Computed values

Q: What does HSE06 give for interstitial Ge in diamond cubic Si [Fd-3m] (charge +1, spin 1/2, about C3v symmetry, nucleus: Si with 4 Si at 2.34 to 2.49 Å and 1 Ge at 2.46 Å, 2.46 Å from the atom with the most spin, mean of 3 alike) (remark: this charge is never the stable one; probably depends on the cell's size; the isotropic part lacks core polarization)?
A: The Si-29 contact hyperfine constant is -32.4 MHz and the anisotropic ²⁹Si hyperfine constant b (A∥ = a + 2b) is -2.61 MHz.